Crystal, Space group, Method, Remark, Result
TlIn(CN2)2, I-42d, r2SCAN+rVV10, the crystal is unstable, energy released on O2 uptake 6.94 eV per molecule
CaAl2Si2-type BaCd2As2, P-3m1, r2SCAN+rVV10, -, energy released on O2 uptake 5.79 eV per molecule; O2 mass uptake (step 1) 8.3 %
monoclinic GeP, C2/m, DFT-r2SCAN, -, energy released on O2 uptake 6.22 eV per molecule; O2 mass uptake (step 1) 54.0 %
chalcopyrite CuGaS2, I-42d, r2SCAN+rVV10, -, energy released on O2 uptake 4.17 eV per molecule; O2 mass uptake (step 1) 6.1 %